DFT results

| Formula | Case | Theory | Remark | log10 rate constant (cm3 molecule-1 s-1, 100 °C, high-P limit) | log10 rate constant (cm3 molecule-1 s-1, 200 °C, high-P limit) | log10 rate constant (cm3 molecule-1 s-1, 300 °C, high-P limit) | log10 rate constant (cm3 molecule-1 s-1, 400 °C, high-P limit) |
|---|---|---|---|---|---|---|---|
| the gas-phase reaction Ru(C2H5)Cp(CO)2 + cyclo[NHSiH2NHSiH2] → Ru(cyclo[NSiH2NHSiH2])Cp(CO)2 + C2H6 | second reactant: a molecular model of a silazane ring of two Si; surface modeled: silicon nitride | transition-state theory with Eckart tunneling on PW6B95-D3(BJ)//ωB97X-D3(BJ) | not checked against measurements; a structure keeps a stray imaginary mode | -45.2 | -38.9 | -34.8 | -31.8 |